Calculated properties

rVV10 predicts that Co3CuSe4S4 (C2/m, no. 12) has a lowest ω_opt(Γ) (< 0 if imaginary) of 95.44 cm⁻¹.
PET-OMAD-S+D3(BJ) (machine-learned potential) gives HgHfN2 (P3m1, no. 156) a lowest ω_opt(Γ) (< 0 if imaginary) of -74.46 cm⁻¹.
PET-OMat-S (machine-learned potential) predicts that Ga3AlBAs5 (R3m, no. 160) has a lowest ω_opt(Γ) (< 0 if imaginary) of 44.72 cm⁻¹.
PET-OMAD-S (machine-learned potential) predicts that V3Ag (Pm-3m, no. 221) has a lowest ω_opt(Γ) (< 0 if imaginary) of 132.2 cm⁻¹.
MACE-MPA-0 (machine-learned potential) predicts that La2RuAlO6 (R-3, no. 148) has a lowest ω_opt(Γ) (< 0 if imaginary) of 59.48 cm⁻¹.
PET-OMat-S (machine-learned potential) predicts that PbGe4SiN8 (I-4) has a lowest ω_opt(Γ) (< 0 if imaginary) of 85.76 cm⁻¹.
PET-OMat-S (machine-learned potential) predicts that Au5In (R32, no. 155) has a lowest ω_opt(Γ) (< 0 if imaginary) of 46.13 cm⁻¹.
DFT-PBEsol gives MgSc2Fe (P4/mmm) (+1% biaxial strain in the (001) plane) a lowest ω_opt(Γ) (< 0 if imaginary) of 124.5 cm⁻¹.